Mn2CoGe2 [P-6m2] / DFT (r2SCAN) / net magnetization: 0.0 Bohr magnetons per atom
Mn4Ni2Cu2N [I4/mmm] / DFT (r2SCAN) / net magnetization: 0.1 Bohr magnetons per atom
GdCo [P63/mmc] / DFT (r2SCAN) / net magnetization: 3.3 Bohr magnetons per atom
Ho3CrO6 [R-3] / r²SCAN+U (remark: 4f moments left out; the magnetic order is undecided) / net magnetization: 0.3 Bohr magnetons per atom
Bi2Cd5O8 [I4/mmm] / DFT (r2SCAN) / net magnetization: 0.0 Bohr magnetons per atom
Sc5Pt2Bi [C2/c] / DFT (r2SCAN) / net magnetization: 0.0 Bohr magnetons per atom
Ba3Zn3N4 [Pnna] / DFT (r2SCAN) / net magnetization: 0.0 Bohr magnetons per atom
SnV2O5 [Pmmn] / r²SCAN+U+rVV10 / net magnetization: 0.0 Bohr magnetons per atom
Y2PtSe4 [P21/m] / r²SCAN+rVV10 / net magnetization: 0.0 Bohr magnetons per atom
Cu4HgS3 [Amm2] / HSEsol / net magnetization: 0.0 Bohr magnetons per atom
SbCN2S2F6 [P-1] / r²SCAN+rVV10 / net magnetization: 0.0 Bohr magnetons per atom
GaGeBi2 [P-3m1] / r²SCAN+rVV10 / net magnetization: 0.0 Bohr magnetons per atom
CaAuBi [F-43m] / r²SCAN+rVV10 / net magnetization: 0.0 Bohr magnetons per atom
Fe5AlMo2O12 [R3] / r²SCAN+U / net magnetization: 0.0 Bohr magnetons per atom
RaRhCuH6 [P213] / DFT (r2SCAN) / net magnetization: 0.0 Bohr magnetons per atom
C13Bi24 [P-3] / r²SCAN+rVV10 / net magnetization: 0.0 Bohr magnetons per atom
FeCo2Os [Cmcm] / DFT (PBEsol) / net magnetization: 0.0 Bohr magnetons per atom
Bi3SbTe6 [C2/m] / r²SCAN+rVV10 / net magnetization: 0.0 Bohr magnetons per atom
marcasite-type cobalt diselenide / DFT (r2SCAN) / net magnetization: 0.3 Bohr magnetons per atom
Mg4In14Sb17 [Imm2] / r²SCAN+rVV10 / net magnetization: 0.0 Bohr magnetons per atom
CsKLiSb [P-3m1] / HSEsol / net magnetization: 0.0 Bohr magnetons per atom
Mn3Ir [I4/mmm] / DFT (r2SCAN) / net magnetization: 0.0 Bohr magnetons per atom
Y2BeSi3 [P6/mmm] / DFT (r2SCAN) / net magnetization: 0.0 Bohr magnetons per atom
La3Hf4N3 [R3] / DFT (r2SCAN) / net magnetization: 0.0 Bohr magnetons per atom